First-principles data

crystal, space group, functional, E_f [eV atom⁻¹]
monoclinic Ag2InAlO4, "C2/m, No. 12", r2SCAN meta-GGA, -1.67